First-principles data

| Formula | Symmetry | System | Theory | Remark | Result |
|---|---|---|---|---|---|
| FePt₃Pd₁₂ | P4/mmm, tetragonal | 10 GPa | DFT (PBEsol) | - | magnetic moment 0.3 μB per atom |
| TiCr2VC2 | P63/mmc | - | OFR2 | doubtful | density of states within about 0.4 eV of the Fermi level 0.701 states/eV per atom; largest spin moment on one atom 1.171 μB |
| AgAuCu₄ | C2/m, monoclinic | -1% axial strain in the [010] direction | r2SCAN meta-GGA | - | volume 14 Å³ per atom |
| Hf8NiAu3 | P4/mmm | - | PET-OMat-S (machine-learned potential) | - | volume 20 Å³ per atom |
| Ni9ZnSb2 | I4/mmm | I4/mmm order with 67% unlike pairs | PET-OMat-S (machine-learned potential) | - | bulk modulus 170 GPa |
| CaCrRh2 | P4/mmm | - | PBEsol+DMFT | - | largest lasting moment of a d shell in the paramagnet 2.452 μB; largest instantaneous moment of a d shell 2.996 μB |
| Lu₂Al₃P₃S₃ | Pmm2, orthorhombic | - | N12-SX | - | theoretical smallest direct gap 2.689 eV |
| ordered Sr₀.₅Ca₀.₅Se₂ | C2/m, monoclinic | - | DFT (PBEsol) | - | volume 27 Å³ per atom |